Relaxed structures from a DFT study of Mn substituting for Mo at the coincidence interface of tetragonal MoSi2(110) with O-terminated α-quartz SiO2(0001)

They can include metastable forms and reference structures, such as a clean host or a free molecule. Learned potentials proposed many of the starting structures, and made any amorphous part.

A slab (MnMo46O84Si129, net moment 5.4 μB), relaxed in r2SCAN with the first 48 atoms held:
260
Lattice="13.5521 0 0 6.7438 11.755 0 0 0 35.76" pbc="T T F"
Si 11.735 5.017 15.068
Si 16.52 6.663 15.313
Si 7.005 3.799 15.428
Si 12.997 10.16 15.391
Si 10.858 0.272 15.528
Si 2.146 1.629 15.549
O 11.549 3.495 15.582
Si 7.978 8.313 15.636
O 16.354 5.294 16.173
O 13.618 8.91 16.209
O 2.365 0.235 16.319
O 11.591 6.006 16.345
O 16.378 7.924 16.29
O 7.434 2.557 16.372
O 6.739 5.064 16.422
O 17.234 10.795 16.534
O 12.468 11.173 16.567
O 11.331 1.356 16.683
O 1.94 2.75 16.739
O 8.478 7.139 16.692
O 7.2 9.367 16.652
Si 11.523 3.014 17.177
Si 16.282 5.297 17.862
Si 13.972 9.064 17.891
Si 16.12 10.508 17.946
Si 11.7 5.409 17.984
Si 7.162 2.565 18.054
Si 7.144 5.148 18.103
Si 9.457 6.569 18.131
Si 7.121 10.484 18.069
Si 11.685 10.558 18.084
Mo 9.457 11.721 18.245
Si 2.705 2.8 18.276
Mo 13.926 4.008 18.313
Mo 7.139 7.89 18.349
Mo 16.287 7.909 18.286
Mo 18.447 11.67 18.331
Mo 7.171 0.005 18.384
Mo 4.936 3.928 18.43
Mo 9.439 3.941 18.351
Si 13.987 6.564 18.393
Mo 11.673 7.933 18.424
Si 9.317 1.348 18.528
Si 4.974 1.372 18.454
Si 4.962 6.47 18.463
Si 9.544 9.224 18.472
Si 18.451 9.164 18.571
Si 13.327 1.708 18.715
O 4.022 2.934 6.503
O 4.987 1.678 6.693
O 5.433 7.737 6.85
O 13.78 0.618 6.864
O 8.92 5.306 6.886
O 11.011 8.505 6.965
O 15.118 11.375 7.11
O 15.072 5.353 7.187
O 7.628 11.165 7.714
Si 4.434 2.474 7.997
O 8.366 6.2 8.11
O 17.594 9.542 8.066
O 11.451 7.613 8.235
O 15.633 4.368 8.331
Si 5.093 8.262 8.332
Si 9.086 4.774 8.403
O 16.234 9.174 8.428
Si 13.545 0.543 8.461
Si 10.578 8.973 8.453
Si 15.376 10.634 8.485
Si 14.601 5.571 8.722
O 5.467 3.338 8.872
O 3.415 1.699 8.966
O 8.161 3.583 8.967
O 9.075 8.886 8.96
O 12.119 0.209 9.078
O 10.515 4.702 9.113
O 6.394 8.833 9.11
O 13.121 5.205 9.18
O 11.343 10.193 9.185
O 4.344 7.206 9.31
O 14.041 10.124 9.263
O 14.306 1.576 9.436
O 16.226 11.607 9.484
O 15.195 6.767 9.618
Si 6.767 3.546 9.798
Si 7.782 8.752 9.908
Si 11.769 5.09 10.047
Si 2.238 1.771 10.059
Si 12.687 10.22 10.106
Si 10.923 0.046 10.151
Si 16.657 7.012 10.31
O 6.63 4.96 10.568
O 7.831 7.363 10.736
O 2.296 3.211 10.774
O 11.478 6.483 10.824
O 6.849 2.328 10.85
O 7.869 10.001 10.944
O 10.853 1.419 10.996
O 12.666 11.582 10.986
O 2.45 0.58 11.142
O 11.97 3.878 11.108
O 3.409 5.647 11.138
O 12.581 8.937 11.088
O 17.998 10.54 11.13
O 16.55 8.273 11.33
Si 7.288 6.071 11.529
Si 6.5 1.086 11.809
Si 2.721 4.361 11.815
Si 12.042 7.619 11.83
Si 11.324 2.637 11.919
Si 8.501 11.104 11.929
Si 17.297 9.469 12.122
O 8.596 5.425 12.243
O 14.882 4.819 12.505
O 7.884 0.677 12.56
O 6.135 6.495 12.579
O 13.295 7.008 12.639
O 10.003 3.182 12.691
O 3.802 3.748 12.839
O 10.807 8.067 12.798
O 7.253 11.655 12.807
O 5.365 1.555 12.879
O 12.454 2.07 12.939
O 9.653 10.466 12.879
O 16.198 10.276 13.008
O 18.445 8.815 13.076
Si 9.338 4.505 13.334
Si 14.188 5.936 13.438
Si 15.33 11.477 13.646
Si 13.249 0.923 13.744
Si 4.57 2.666 13.743
Si 5.539 7.47 13.714
Si 10.366 9.303 13.742
O 10.549 5.351 14.017
O 15.357 6.735 14.197
O 8.23 4.089 14.431
O 13.206 5.15 14.447
O 11.713 9.812 14.478
O 14.146 10.862 14.54
O 12.171 0.048 14.615
O 9.581 0.607 14.607
O 4.424 6.69 14.581
O 6.829 7.838 14.639
O 14.325 1.654 14.709
O 3.458 1.943 14.671
O 5.637 3.469 14.653
O 9.278 8.839 14.868
Mo 1.567 1.971 20.506
Si 8.336 3.289 20.509
Si 12.815 3.395 20.533
Si 6.064 4.568 20.54
Si 10.571 4.59 20.456
Si 15.078 4.619 20.505
Mo 8.318 5.916 20.547
Si 10.584 7.222 20.538
Si 15.124 7.238 20.528
Si 8.277 8.504 20.547
Si 12.83 8.549 20.517
Si 8.317 11.127 20.506
Si 12.836 11.112 20.515
Si 17.317 11.126 20.5
Si 8.297 0.643 20.619
Si 3.797 0.654 20.559
Mo 6.052 1.976 20.629
Mo 10.6 1.963 20.602
Si 3.814 3.317 20.573
Mo 3.803 5.922 20.625
Mo 12.839 5.935 20.569
Si 6.074 7.207 20.588
Si 17.303 8.513 20.631
Mo 6.063 9.82 20.63
Mo 10.552 9.837 20.638
Mo 15.094 9.822 20.624
Si 12.838 0.566 20.681
Mo 2.674 0.046 22.843
Si 4.95 1.334 22.818
Si 9.479 1.343 22.807
Si 13.994 1.356 22.825
Si 2.666 2.642 22.803
Si 7.189 2.629 22.838
Si 11.709 2.643 22.844
Mo 4.93 3.941 22.843
Mo 9.451 3.94 22.808
Mo 13.971 3.942 22.806
Si 7.197 5.255 22.785
Si 11.713 5.259 22.782
Si 16.225 5.259 22.84
Si 9.423 6.546 22.763
Si 4.914 6.553 22.828
Si 13.954 6.565 22.772
Mo 11.7 7.867 22.821
Si 9.438 9.177 22.814
Si 13.97 9.187 22.796
Si 18.483 9.171 22.844
Si 11.698 10.482 22.846
Si 16.204 10.472 22.818
Mo 7.206 0.034 22.868
Mo 11.722 0.034 22.859
Mo 7.179 7.857 22.852
Mo 16.222 7.866 22.868
Si 7.178 10.459 22.87
Si 10.551 4.595 25.023
Mo 8.311 5.889 25.047
Mo 12.841 5.912 25.048
Si 10.589 7.223 25.026
Si 3.79 0.655 25.091
Si 8.332 0.684 25.139
Si 12.849 0.689 25.087
Mo 1.563 2.007 25.075
Mo 6.056 1.977 25.124
Mo 10.599 2.025 25.126
Si 3.808 3.296 25.138
Si 8.322 3.297 25.073
Si 6.021 4.574 25.06
Si 15.087 4.612 25.099
Mo 3.789 5.9 25.095
Si 6.054 7.216 25.145
Si 15.111 7.249 25.064
Si 8.303 8.483 25.115
Si 12.813 8.519 25.057
Mo 6.063 9.826 25.082
Mo 10.561 9.815 25.075
Mo 15.081 9.847 25.094
Si 8.298 11.12 25.114
Si 17.376 11.139 25.103
Si 12.823 3.307 25.178
Si 17.353 8.539 25.178
Si 12.834 11.139 25.154
Si 13.95 1.545 27.223
Si 7.109 5.141 27.197
Si 11.643 5.228 27.175
Si 9.505 6.579 27.203
Si 13.983 6.659 27.247
Mo 11.723 7.806 27.248
Mo 11.778 0.168 27.303
Si 7.22 2.629 27.33
Mo 9.445 4.002 27.278
Mo 13.945 4.069 27.347
Mo 16.131 7.977 27.326
Si 13.886 9.228 27.279
Si 7.186 10.2 27.323
Si 16.299 10.639 27.261
Mo 9.331 11.709 27.301
Mo 7.242 0.019 27.364
Si 4.904 1.165 27.37
Si 9.515 1.422 27.447
Si 2.697 2.459 27.361
Mo 4.911 3.888 27.365
Si 16.251 5.468 27.38
Si 4.877 6.601 27.388
Mo 7.252 7.675 27.351
Si 9.5 9.116 27.36
Si 11.603 10.392 27.388
Mo 11.722 2.69 27.779
Mn 18.478 9.191 27.76
Si 0.388 0.062 29.012
Si 2.631 3.949 29.1
Si 8.32 5.844 29.074
Si 12.767 5.869 29.129
Si 5.939 2.14 29.22
Si 15.319 9.613 29.156

A slab (MnMo46O84Si129, net moment 5.3 μB), relaxed in r2SCAN with the first 48 atoms held:
260
Lattice="13.5521 0 0 6.7438 11.755 0 0 0 35.76" pbc="T T F"
Si 11.735 5.017 15.068
Si 16.52 6.663 15.313
Si 7.005 3.799 15.428
Si 12.997 10.16 15.391
Si 10.858 0.272 15.528
Si 2.146 1.629 15.549
O 11.549 3.495 15.582
Si 7.978 8.313 15.636
O 16.354 5.294 16.173
O 13.618 8.91 16.209
O 2.365 0.235 16.319
O 11.591 6.006 16.345
O 16.378 7.924 16.29
O 7.434 2.557 16.372
O 6.739 5.064 16.422
O 17.234 10.795 16.534
O 12.468 11.173 16.567
O 11.331 1.356 16.683
O 1.94 2.75 16.739
O 8.478 7.139 16.692
O 7.2 9.367 16.652
Si 11.523 3.014 17.177
Si 16.282 5.297 17.862
Si 13.972 9.064 17.891
Si 16.12 10.508 17.946
Si 11.7 5.409 17.984
Si 7.162 2.565 18.054
Si 7.144 5.148 18.103
Si 9.457 6.569 18.131
Si 7.121 10.484 18.069
Si 11.685 10.558 18.084
Mo 9.457 11.721 18.245
Si 2.705 2.8 18.276
Mo 13.926 4.008 18.313
Mo 7.139 7.89 18.349
Mo 16.287 7.909 18.286
Mo 18.447 11.67 18.331
Mo 7.171 0.005 18.384
Mo 4.936 3.928 18.43
Mo 9.439 3.941 18.351
Si 13.987 6.564 18.393
Mo 11.673 7.933 18.424
Si 9.317 1.348 18.528
Si 4.974 1.372 18.454
Si 4.962 6.47 18.463
Si 9.544 9.224 18.472
Si 18.451 9.164 18.571
Si 13.327 1.708 18.715
O 4.008 2.949 6.504
O 4.976 1.693 6.683
O 5.432 7.739 6.85
O 13.774 0.627 6.86
O 8.92 5.313 6.884
O 11.011 8.502 6.967
O 15.113 11.375 7.11
O 15.076 5.348 7.19
O 7.624 11.171 7.706
Si 4.431 2.484 7.994
O 8.367 6.208 8.109
O 17.596 9.546 8.064
O 11.449 7.615 8.24
O 15.634 4.367 8.34
Si 5.095 8.266 8.332
Si 9.087 4.781 8.401
O 16.237 9.178 8.431
Si 13.545 0.549 8.459
Si 10.579 8.977 8.453
Si 15.377 10.638 8.485
Si 14.603 5.574 8.724
O 5.469 3.346 8.864
O 3.42 1.704 8.967
O 8.162 3.59 8.965
O 9.076 8.897 8.962
O 12.121 0.214 9.081
O 10.517 4.707 9.109
O 6.397 8.84 9.106
O 13.122 5.211 9.181
O 11.348 10.199 9.18
O 4.348 7.212 9.313
O 14.045 10.127 9.269
O 14.31 1.58 9.432
O 16.228 11.613 9.481
O 15.198 6.772 9.616
Si 6.767 3.547 9.794
Si 7.783 8.753 9.907
Si 11.769 5.091 10.046
Si 2.241 1.771 10.059
Si 12.688 10.221 10.106
Si 10.925 0.047 10.151
Si 16.659 7.014 10.31
O 6.628 4.955 10.574
O 7.831 7.358 10.725
O 6.849 2.322 10.838
O 2.299 3.206 10.782
O 11.477 6.48 10.83
O 10.853 1.415 11.003
O 7.868 9.993 10.954
O 12.664 11.579 10.993
O 2.451 0.573 11.134
O 11.971 3.875 11.101
O 3.41 5.645 11.133
O 12.577 8.935 11.083
O 17.998 10.536 11.126
O 16.55 8.271 11.335
Si 7.286 6.074 11.528
Si 6.496 1.09 11.806
Si 2.717 4.365 11.816
Si 12.037 7.621 11.832
Si 11.322 2.639 11.919
Si 8.498 11.105 11.93
Si 17.295 9.471 12.123
O 8.593 5.433 12.248
O 14.874 4.831 12.493
O 7.878 0.687 12.566
O 6.131 6.506 12.572
O 10 3.188 12.686
O 13.288 7.018 12.65
O 10.8 8.074 12.793
O 7.249 11.665 12.8
O 5.357 1.567 12.867
O 12.45 2.078 12.945
O 3.791 3.761 12.852
O 9.648 10.474 12.887
O 16.194 10.283 13
O 18.441 8.822 13.083
Si 9.336 4.509 13.334
Si 14.184 5.94 13.437
Si 15.327 11.482 13.645
Si 13.247 0.927 13.744
Si 4.565 2.673 13.743
Si 5.537 7.474 13.715
Si 10.364 9.307 13.743
O 10.549 5.352 14.017
O 15.357 6.733 14.196
O 8.231 4.088 14.432
O 13.206 5.149 14.446
O 11.714 9.811 14.477
O 14.146 10.862 14.54
O 12.171 0.049 14.614
O 9.581 0.608 14.608
O 4.424 6.692 14.581
O 6.829 7.839 14.637
O 14.325 1.654 14.709
O 3.459 1.942 14.672
O 5.637 3.47 14.653
O 9.279 8.84 14.87
Mo 1.566 1.971 20.508
Si 8.338 3.289 20.513
Si 12.815 3.395 20.535
Si 6.065 4.567 20.539
Si 10.571 4.592 20.46
Si 15.076 4.617 20.504
Mo 8.318 5.918 20.549
Si 10.586 7.223 20.542
Si 15.122 7.237 20.523
Si 8.28 8.503 20.544
Si 12.829 8.548 20.519
Si 8.318 11.128 20.504
Si 12.836 11.112 20.515
Si 17.317 11.128 20.5
Si 8.299 0.644 20.62
Si 3.796 0.654 20.56
Mo 6.053 1.974 20.629
Mo 10.599 1.962 20.604
Si 3.812 3.315 20.573
Mo 3.802 5.921 20.62
Mo 12.839 5.933 20.571
Si 6.077 7.207 20.583
Si 17.304 8.514 20.624
Mo 6.065 9.82 20.628
Mo 10.552 9.837 20.639
Mo 15.094 9.823 20.623
Si 12.838 0.569 20.683
Mo 2.672 0.041 22.848
Si 4.947 1.333 22.817
Si 9.481 1.345 22.824
Si 13.99 1.352 22.834
Si 2.661 2.638 22.809
Si 7.189 2.629 22.84
Si 11.711 2.647 22.835
Mo 4.927 3.939 22.838
Mo 9.453 3.947 22.812
Mo 13.968 3.94 22.813
Si 7.2 5.253 22.787
Si 11.71 5.261 22.796
Si 16.22 5.253 22.833
Si 4.916 6.549 22.811
Si 9.426 6.545 22.769
Si 13.947 6.563 22.771
Mo 11.7 7.869 22.828
Si 9.442 9.176 22.813
Si 13.967 9.187 22.801
Si 18.49 9.179 22.837
Si 11.699 10.48 22.846
Si 16.203 10.474 22.813
Mo 7.205 0.031 22.869
Mo 11.734 0.027 22.863
Mo 7.18 7.865 22.853
Mo 16.223 7.867 22.851
Si 7.178 10.464 22.857
Si 10.598 7.218 25.039
Si 15.107 7.245 25.019
Si 3.788 0.656 25.088
Si 8.325 0.693 25.138
Si 12.832 0.704 25.126
Mo 1.554 1.993 25.085
Mo 6.044 1.979 25.117
Mo 10.577 2.001 25.074
Si 3.802 3.291 25.134
Si 8.328 3.303 25.079
Si 6.024 4.565 25.055
Si 10.553 4.581 25.062
Si 15.087 4.602 25.119
Mo 3.793 5.895 25.064
Mo 8.312 5.892 25.053
Mo 12.843 5.924 25.064
Si 6.045 7.196 25.121
Si 8.312 8.483 25.1
Si 12.824 8.523 25.085
Si 17.378 8.531 25.098
Mo 6.038 9.808 25.13
Mo 10.562 9.813 25.087
Mo 15.091 9.837 25.094
Si 8.296 11.125 25.116
Si 17.36 11.148 25.103
Si 12.835 3.319 25.183
Si 12.831 11.143 25.15
Si 7.083 5.17 27.205
Si 11.662 5.195 27.213
Si 9.486 6.622 27.216
Si 14.028 6.677 27.228
Mo 16.261 7.989 27.244
Mo 7.211 0.058 27.335
Si 13.897 1.579 27.268
Si 2.658 2.469 27.347
Si 7.227 2.639 27.305
Mo 9.359 4.062 27.316
Si 16.248 5.47 27.331
Mo 7.18 7.717 27.308
Mo 11.747 7.803 27.291
Si 13.963 9.259 27.349
Si 16.228 10.682 27.299
Mo 9.323 11.719 27.307
Mo 18.535 11.751 27.339
Si 4.878 1.169 27.361
Si 9.556 1.446 27.402
Mo 4.895 3.883 27.365
Mo 14.014 4.119 27.376
Si 4.901 6.539 27.404
Si 9.527 9.129 27.373
Si 7.228 10.184 27.351
Si 11.627 10.411 27.392
Mo 18.426 9.186 27.666
Mn 11.683 2.71 27.76
Si 0.381 0.031 29.028
Si 2.677 3.97 29.072
Si 8.336 5.809 29.079
Si 12.778 6.033 29.107
Si 5.971 2.101 29.197
Si 15.558 9.442 29.239

A slab (MnMo46O84Si129, net moment 5.6 μB), relaxed in r2SCAN with the first 48 atoms held:
260
Lattice="13.5521 0 0 6.7438 11.755 0 0 0 35.76" pbc="T T F"
Si 11.735 5.017 15.068
Si 16.52 6.663 15.313
Si 7.005 3.799 15.428
Si 12.997 10.16 15.391
Si 10.858 0.272 15.528
Si 2.146 1.629 15.549
O 11.549 3.495 15.582
Si 7.978 8.313 15.636
O 16.354 5.294 16.173
O 13.618 8.91 16.209
O 2.365 0.235 16.319
O 11.591 6.006 16.345
O 16.378 7.924 16.29
O 7.434 2.557 16.372
O 6.739 5.064 16.422
O 17.234 10.795 16.534
O 12.468 11.173 16.567
O 11.331 1.356 16.683
O 1.94 2.75 16.739
O 8.478 7.139 16.692
O 7.2 9.367 16.652
Si 11.523 3.014 17.177
Si 16.282 5.297 17.862
Si 13.972 9.064 17.891
Si 16.12 10.508 17.946
Si 11.7 5.409 17.984
Si 7.162 2.565 18.054
Si 7.144 5.148 18.103
Si 9.457 6.569 18.131
Si 7.121 10.484 18.069
Si 11.685 10.558 18.084
Mo 9.457 11.721 18.245
Si 2.705 2.8 18.276
Mo 13.926 4.008 18.313
Mo 7.139 7.89 18.349
Mo 16.287 7.909 18.286
Mo 18.447 11.67 18.331
Mo 7.171 0.005 18.384
Mo 4.936 3.928 18.43
Mo 9.439 3.941 18.351
Si 13.987 6.564 18.393
Mo 11.673 7.933 18.424
Si 9.317 1.348 18.528
Si 4.974 1.372 18.454
Si 4.962 6.47 18.463
Si 9.544 9.224 18.472
Si 18.451 9.164 18.571
Si 13.327 1.708 18.715
O 4.016 2.942 6.504
O 4.983 1.686 6.689
O 5.431 7.736 6.849
O 13.78 0.622 6.864
O 8.919 5.309 6.886
O 11.012 8.505 6.965
O 15.116 11.375 7.111
O 15.075 5.35 7.188
O 7.629 11.168 7.713
Si 4.433 2.479 7.996
O 8.367 6.203 8.111
O 17.596 9.543 8.065
O 11.452 7.614 8.235
O 15.635 4.367 8.335
Si 5.094 8.263 8.332
Si 9.087 4.776 8.403
O 16.236 9.175 8.429
Si 13.547 0.546 8.462
Si 10.58 8.975 8.452
Si 15.377 10.635 8.485
Si 14.603 5.572 8.723
O 5.468 3.341 8.87
O 3.418 1.701 8.967
O 8.163 3.585 8.967
O 9.078 8.889 8.962
O 12.121 0.212 9.08
O 10.517 4.704 9.11
O 6.397 8.835 9.106
O 13.123 5.207 9.181
O 11.346 10.196 9.183
O 4.347 7.209 9.312
O 14.043 10.125 9.267
O 14.308 1.577 9.436
O 16.227 11.609 9.482
O 15.197 6.769 9.617
Si 6.768 3.547 9.797
Si 7.783 8.754 9.907
Si 11.77 5.091 10.046
Si 2.24 1.772 10.06
Si 12.688 10.22 10.106
Si 10.925 0.047 10.151
Si 16.658 7.014 10.311
O 6.63 4.96 10.569
O 7.83 7.364 10.735
O 6.849 2.327 10.847
O 2.298 3.211 10.776
O 11.477 6.482 10.826
O 7.868 10.002 10.944
O 10.853 1.418 10.998
O 12.667 11.581 10.988
O 2.451 0.58 11.142
O 11.971 3.877 11.106
O 3.409 5.648 11.138
O 12.579 8.936 11.087
O 17.999 10.539 11.129
O 16.549 8.274 11.332
Si 7.288 6.073 11.529
Si 6.499 1.088 11.808
Si 2.721 4.363 11.816
Si 12.041 7.619 11.83
Si 11.324 2.638 11.919
Si 8.5 11.105 11.929
Si 17.297 9.47 12.123
O 8.596 5.428 12.244
O 14.88 4.822 12.502
O 7.883 0.681 12.562
O 6.134 6.497 12.577
O 13.294 7.01 12.642
O 10.003 3.184 12.69
O 3.8 3.753 12.843
O 10.806 8.068 12.797
O 7.253 11.658 12.806
O 5.363 1.559 12.875
O 12.454 2.072 12.94
O 9.652 10.466 12.88
O 16.198 10.279 13.006
O 18.444 8.817 13.078
Si 9.337 4.506 13.334
Si 14.187 5.937 13.437
Si 15.329 11.479 13.646
Si 13.249 0.924 13.744
Si 4.568 2.668 13.743
Si 5.539 7.471 13.714
Si 10.365 9.304 13.742
O 10.548 5.351 14.017
O 15.357 6.734 14.197
O 8.229 4.089 14.43
O 13.206 5.15 14.447
O 11.713 9.812 14.478
O 14.146 10.862 14.539
O 12.171 0.048 14.614
O 9.581 0.608 14.608
O 4.424 6.691 14.581
O 6.829 7.838 14.638
O 14.324 1.654 14.71
O 3.457 1.943 14.67
O 5.636 3.468 14.654
O 9.278 8.84 14.868
Mo 1.567 1.971 20.506
Si 8.335 3.289 20.509
Si 12.815 3.395 20.532
Si 6.064 4.568 20.54
Si 10.571 4.59 20.456
Si 15.077 4.618 20.505
Mo 8.317 5.916 20.547
Si 10.584 7.222 20.538
Si 15.124 7.238 20.528
Si 8.277 8.504 20.547
Si 12.829 8.549 20.517
Si 8.317 11.127 20.506
Si 12.836 11.112 20.515
Si 17.316 11.126 20.5
Si 8.297 0.642 20.619
Si 3.796 0.654 20.559
Mo 6.051 1.975 20.629
Mo 10.599 1.963 20.602
Si 3.813 3.317 20.573
Mo 3.803 5.922 20.625
Mo 12.839 5.934 20.569
Si 6.074 7.207 20.588
Si 17.303 8.513 20.631
Mo 6.063 9.82 20.63
Mo 10.552 9.837 20.638
Mo 15.094 9.822 20.624
Si 12.837 0.566 20.681
Mo 2.673 0.045 22.843
Si 4.949 1.333 22.818
Si 9.478 1.343 22.806
Si 13.994 1.355 22.825
Si 2.665 2.642 22.803
Si 7.188 2.629 22.838
Si 11.708 2.642 22.844
Mo 4.929 3.94 22.843
Mo 9.45 3.939 22.808
Mo 13.97 3.942 22.806
Si 7.196 5.254 22.785
Si 11.712 5.259 22.782
Si 16.224 5.258 22.84
Si 9.422 6.546 22.763
Si 4.913 6.553 22.828
Si 13.953 6.564 22.772
Mo 11.699 7.866 22.821
Si 9.437 9.176 22.814
Si 13.969 9.187 22.796
Si 18.482 9.17 22.844
Si 11.698 10.482 22.846
Si 16.203 10.471 22.818
Mo 7.205 0.033 22.868
Mo 11.722 0.033 22.858
Mo 7.179 7.856 22.852
Mo 16.221 7.866 22.868
Si 7.178 10.458 22.87
Si 10.55 4.594 25.023
Mo 8.31 5.888 25.047
Mo 12.84 5.911 25.048
Si 10.588 7.222 25.026
Si 3.789 0.654 25.091
Si 8.331 0.683 25.139
Si 12.848 0.688 25.087
Mo 1.562 2.006 25.074
Mo 6.056 1.975 25.124
Mo 10.598 2.024 25.125
Si 3.808 3.295 25.137
Si 8.322 3.296 25.072
Si 6.021 4.573 25.06
Si 15.086 4.611 25.098
Mo 3.789 5.899 25.095
Si 6.053 7.215 25.145
Si 15.11 7.248 25.064
Si 8.302 8.482 25.116
Si 12.812 8.518 25.057
Mo 6.062 9.825 25.082
Mo 10.56 9.814 25.076
Mo 15.08 9.846 25.094
Si 8.297 11.12 25.114
Si 17.375 11.138 25.103
Si 12.822 3.307 25.178
Si 17.352 8.539 25.179
Si 12.833 11.138 25.154
Si 13.949 1.544 27.223
Si 7.108 5.14 27.198
Si 11.643 5.228 27.174
Si 9.504 6.578 27.203
Si 13.981 6.658 27.247
Mo 11.722 7.806 27.248
Mo 11.777 0.168 27.303
Si 7.22 2.628 27.329
Mo 9.444 4.001 27.277
Mo 13.945 4.068 27.347
Mo 16.131 7.975 27.326
Si 13.885 9.227 27.279
Si 7.185 10.199 27.323
Si 16.298 10.639 27.261
Mo 9.33 11.708 27.302
Mo 7.241 0.019 27.364
Si 4.903 1.164 27.369
Si 9.514 1.421 27.447
Si 2.696 2.458 27.36
Mo 4.91 3.886 27.365
Si 16.249 5.467 27.38
Si 4.875 6.599 27.388
Mo 7.251 7.675 27.351
Si 9.499 9.115 27.36
Si 11.601 10.39 27.389
Mo 11.721 2.689 27.778
Mn 18.476 9.19 27.76
Si 0.387 0.061 29.012
Si 2.628 3.947 29.1
Si 8.32 5.843 29.075
Si 12.767 5.865 29.129
Si 5.94 2.138 29.219
Si 15.319 9.612 29.155
